First-principles data

Compound & Space group & Case & Method & Result \\
\hline
CaZn3Te4 & Pm & - & DFT-r2SCAN & min. optical phonon freq. at Γ (imag. as negative) 21.62 cm^-1; mean electronic dielectric constant ε_∞ 6.799; orientationally averaged refractive index in the long-wavelength limit 2.607 \\
monoclinic YClBr2 & C2/m, no. 12 & +2.25% biaxial strain in the (001) plane, other dimensions held & r²SCAN+D3(BJ) & min. optical phonon freq. at Γ (imag. as negative) 39.07 cm^-1 \\
SrPtO3 & Imma & - & DFT-r2SCAN & min. optical phonon freq. at Γ (imag. as negative) 87.34 cm^-1 \\
HfW2O8 & P-3m1 & +1.6% biaxial strain in the (0001) plane, other dimensions held & HSE06+D3 & min. optical phonon freq. at Γ (imag. as negative) 66.29 cm^-1 \\